DFT results

Fe5Ni4 (I4/mmm); r2SCAN; volumetric mass density: 8.43 g/cm³; energy above the lowest-energy combination of other phases: 9 meV atom⁻¹; cohesion energy: 4.75 eV atom⁻¹; DOS at the Fermi level: 0.64 per eV per atom